beta-Ga2O3 (C2/m), Mg on Ga's site next to S on O's site, charge 0, spin 1/2, on the O site with 3 Ga at a mean 1.91 Å and the Ga site with 6 O at a mean 2.00 Å, about C1 symmetry
functional: hybrid DFT (HSE06)
remark: this charge is never the stable one
total net spin on gallium atoms: 0.00 electrons
total net spin on magnesium atoms: 0.04 electrons
total net spin on oxygen atoms: 0.36 electrons
total net spin on sulfur atoms: 0.60 electrons